First-principles data

| compound | space group | case | method | result |
|---|---|---|---|---|
| WSe$_{3}$ | P$\bar{4}$2$_{1}$m | ε$_{biax}$ = -1.6% in the (001) plane | PBE+D3(BJ) | E$_{strained}$ − E$_{unstrained}$ 1.252 meV/atom; half-trace of the in-plane stress tensor (compression negative) -0.317 GPa |
| Ag2GaAlS4 | I-4 | +2.4% biaxial strain in the (001) plane | WC | E$_{strained}$ − E$_{unstrained}$ 4.598 meV/atom; half-trace of the in-plane stress tensor (compression negative) 1.435 GPa |
| MnFePd$_{3}$Ni$_{3}$ | Amm2 | +1.5% strain along the [010] axis, no transverse cell relaxation | MACE-MPA-0 (machine-learned potential) | E$_{strained}$ − E$_{unstrained}$ 2.135 meV/atom; uniaxial stress σ (positive in tension) 3.391 GPa |
| WMo$_{3}$S$_{8}$ | P$\bar{6}$m2 | under uniaxial strain of +0.75% in the [11$\bar{2}$0] direction | PET-OMAD-S+D3(BJ) (machine-learned potential) | E$_{strained}$ − E$_{unstrained}$ 0.651 meV/atom; uniaxial stress σ (positive in tension) 1.678 GPa |